Simulation summary

Zr2NbMoC4 (C2/m), neutral Zr-on-Nb antisite, 32-atom cell, from the pure elements by PET-OMat-S (machine-learned potential) -> ΔEf -0.56 eV